Calculated properties

According to DFT-PBEsol, random substitution of silicon by nickel in cubic Ni3Si in Pm-3m (23% of Si sites or 5.8 defects per 100 total sites, initial magnetic moments parallel) has a density of 8.47 g/cm³ and a volume change from the perfect crystal with as many sites (uncertain by 0.5 points or more) of 0.0 %.

At the r2SCAN+rVV10//rev-vdW-DF2 level, AlH(CH3) adsorbed on Al-terminated θ-CuAl2(001) precovered with 3.8 (Cp) per nm² (cell cross-section 1.83 nm^2) (remark: the same calculation in rev-vdW-DF2 missed its lab check on clean surfaces; the surface itself rearranges; an adsorbed state may be short-lived; the search may have missed a lower arrangement of the layer) shows a formation energy (against Al(s) and CH4(g)) of 1.01 eV.

According to DFT-r2SCAN, Pca21-phase Hf0.5Zr0.5O2 doped with 6.25% La and 3.12% Ce (cation-site basis) and containing 1.56% compensating O vacancies (O-site basis) (stress-free, one Zr15Hf14La2CeO63 SQS, most favourable unconstrained ferroelectric reversal path identified in a cell of 32 f.u.) (remark: not checked against measurements) has a switching barrier of 36.8 meV per formula unit.

At the r2SCAN+rVV10 on rev-vdW-DF2 geometries level, an ordered monolayer of the silanetriol C10H7F17O3Si (O-H* + R-Si(OH)3 → O-Si(OH)2R* + H2O, R = 1H,1H,2H,2H-perfluorodecyl) on hydroxylated wurtzite ZnO(0001), with 5.6 bridging OH per nm² (2.22 molecules/nm², 2 per cell) (remark: this kind of calculation missed its lab check; the polar slab has an unscreened field; such changes were mostly too negative; the silanes aren't cross-linked; protons moved, so the layer isn't quite the equation's product; includes a rearrangement of the surface) shows a change in work function on coating (the step in the vacuum level, with no band bending) of 2.61 eV.